Calculated properties

crystal, system, method, remark, ΔE_bulk of the parent phase relative to the m-phase (P21/c) [meV per cation]
5-cation-layer free-standing R3 HfO2(111) slab, "indexed on a 5.1 × 5.1 × 5.1 Å cell, with 2 H2O taken up on each face per 44 Å² cell, faces named by its polarization as cut", r2SCAN on r2SCAN+rVV10 geometries, not checked against measurements, 203.7
a free-standing (100) film of 8 cation layers cut from tetragonal (P42/nmc) ZrO2, "indexed on a 3.6 × 3.6 × 5.2 Å cell, with 1 × (O added as a peroxide) on each face per 37 Å² cell", HSE06 on r2SCAN+rVV10 geometries, not checked against measurements, 95.3
a free-standing (110) film of 6 cation layers cut from tetragonal (P42/nmc) Hf0.5Zr0.5O2, "indexed on a 3.6 × 3.6 × 5.2 Å cell, Hf and Zr in alternate planes, with 2 HCl taken up on each face per 26 Å² cell", r2SCAN on r2SCAN+rVV10 geometries, not checked against measurements, 114.1